Computed values

When Y7RhS5 (Cmcm) is calculated with DFT (r2SCAN), the Y 4d projected DOS at the Fermi level (states/eV per Y atom) is 0.62, the Rh 4d projected DOS at the Fermi level (states/eV per Rh atom) is 0.35 and the S 3p projected DOS at the Fermi level (states/eV per S atom) is 0.066. We ran r²SCAN+rVV10 on C₂₀H₁₂ClO₂PS (P1̄) and found that its formation energy per atom is -0.10 eV per atom. We ran DFT (r2SCAN) on Ba₂P₆O₁₇ (P2₁) and found that its mean net atomic charge of Ba from Bader analysis is 1.74 e, its mean net atomic charge of P from Bader analysis is 3.87 e and its mean net atomic charge of O from Bader analysis is -1.57 e. We ran DFT (r2SCAN) on Ba₂Pd₂Zn (Immm) and found that its mean net atomic charge of Ba from Bader analysis is 1.11 e, its mean net atomic charge of Pd from Bader analysis is -1.03 e and its mean net atomic charge of Zn from Bader analysis is -0.17 e. We ran DFT (r2SCAN) on Mg₃Ag₄In (R3̄m) and found that its position of the reflectivity dip is 730 nm and its reflectance at the dip is 56 %. When RbZn₂NpBr₈ (R3̄) is calculated with hybrid DFT (HSE06), the computed electronic band gap is 3.80 eV. When Ti2VO6 (P42/mnm) is calculated with r²SCAN+U, the net magnetic moment μ is 0.00 μB per atom. We ran DFT (r2SCAN) on BaPdScS₃ (Cmcm) and found that its elastic constant C55 is 27.7 GPa and its elastic constant C66 is 43.6 GPa. We ran DFT (r2SCAN) on Na₂DyYS₄ (P2/m) and found that its m_e* is 0.57 m0. When Gd₂CoGe₂ (C2/m) is calculated with DFT (r2SCAN), the computed electronic band gap is 0.00 eV. We ran DFT (r2SCAN) on Ca8Cu2Ga (Cm) and found that its computed electronic band gap is 0.00 eV. We ran DFT (r2SCAN) on YAu3Ga2 (C2/m) and found that its unscreened plasma frequency is 4.28 eV, its rms band velocity at the Fermi level is 6.66 ×10⁵ m/s, its ρλ is 19.0 ×10⁻¹⁶ Ω m², its minimum unscreened plasma frequency is 3.22 eV, its maximum plasma frequency is 5.15 eV and its product of bulk resistivity and mean free path (ρ_0λ) along the optimal axis is 13.5 ×10⁻¹⁶ Ω m². We ran DFT (r2SCAN) on Li₂Mg₂NiPtIn₂ (P4̄m2) and found that its interband imaginary permittivity ε″ at 3 eV is 8.2 and its interband imaginary permittivity ε″ at 5 eV is 6.1. When (NH₄)₂Fe(C₂O₄)Cl₃·2H₂O (P2₁/m) is calculated with r²SCAN+U+rVV10, the energy separation to the next valence band of the same spin is 0.07 eV. When Sc₃IrGa₃ (C2/m) is calculated with DFT (r2SCAN), the bulk resistivity times mean free path along the axis where the product is largest is 76.5 ×10⁻¹⁶ Ω m². When Ba₂RhBi₆ (P3̄m1) is calculated with r²SCAN+rVV10, the hyperbolic window width is 0.00 eV and the average interband ε₂ between 800 and 2500 nm is 43. We ran r²SCAN+rVV10 on La3AuN (Cmcm) and found that its average Bader volume of La is 25.1 Å³, its average Bader volume of Au is 35.5 Å³ and its average Bader volume of N is 15.7 Å³. We ran DFT (r2SCAN) on Pd3Pt2Au3 (Immm) and found that its mean net atomic charge of Pd from Bader analysis is 0.11 e, its mean net atomic charge of Pt from Bader analysis is -0.09 e and its mean net atomic charge of Au from Bader analysis is -0.05 e. When Ba₂Au₃Al₅ (Ibam) is calculated with DFT (r2SCAN), the Re(ε) at 633 nm is -7.8 and the optical dielectric constant (imaginary part, 633 nm) is 14. We ran r²SCAN+U shifted to the HSE06 gap on Sr₂MnTaO₆ (I4/mmm) and found that its refractive index perpendicular to the c axis at 589 nm is 2.17 and its refractive index along the c axis at 589 nm is 2.01. When C₃H₂CuN₇ (P2₁/c) is calculated with r²SCAN+rVV10, the shortest N–H bond length is 1.05 Å, the shortest C–H bond length is 1.08 Å, the minimum N–N interatomic distance is 1.32 Å, the shortest C–N bond length is 1.33 Å and the shortest Cu–N bond length is 1.97 Å. When Cr3AlC (Pm-3m) is calculated with DFT (r2SCAN), the colour parameter L* is 75, the redness (a*) is 2, the b* value is -3 and the CIELAB chroma is 3. We ran DFT (r2SCAN) on SrLa₄Pt₄ (I4/m) and found that its ħω_p (intraband, unscreened) is 3.11 eV, its minimum unscreened plasma energy over polarizations is 2.59 eV, its energy of the lowest-lying plasmon is 11.10 eV, its Q_LSP (−ε′/ε″) at 633 nm is 0.83, its solar absorptance α_s (opaque) is 45 % and its T_vis of a 10 nm film is 51 %. When La₃Ta₂As₂N₄ (I4/mmm) is calculated with DFT (r2SCAN), the formation energy per atom is -1.51 eV per atom.